compound	space group	method	remark	ΔE (vs. C2/c phase) [meV/atom]
low quartz (SiO2)	-	rigid-ion Morse (force field)	doubtful	17.78
VPO5	C2/m, no. 12	PET-OMat-S+D3(BJ) (machine-learned potential)	-	-29.28